Calculated properties

Within unimolecular rate theory on CCSD(T)//PBE0-D3(BJ), gaseous MoCl5 (10 Pa in 100 Pa of N2) (remark: the same calculation in ωB97M-V missed its lab check on main-group rates) is found to have a log10 of the upper limit to the total single-step unimolecular decomposition rate in s⁻¹ at 100 °C of -7.7, a log10 of the upper limit to the total single-step unimolecular decomposition rate in s⁻¹ at 200 °C of -3.0, a log10 of the upper limit to the total single-step unimolecular decomposition rate in s⁻¹ at 300 °C of -0.3, a log10 of the upper limit to the total single-step unimolecular decomposition rate in s⁻¹ at 400 °C of 1.5 and a minimum possible temperature for the overall single-step unimolecular decomposition rate to reach 0.01 s⁻¹ of 230 °C.